## ZnSnO₃ (zinc metastannate), slab model of the (001) surface, about 12 Å thick, with S for the outermost O
DFT (PBEsol) results
CBM depth below vacuum: 5.71 eV

## Hf₂SnSiO₈ [Cmm2], neutral O-site vacancy (site 2 of 4), 24-atom cell, from the pure elements
MACE-MPA-0 (machine-learned potential) results
ΔE_f: 4.87 eV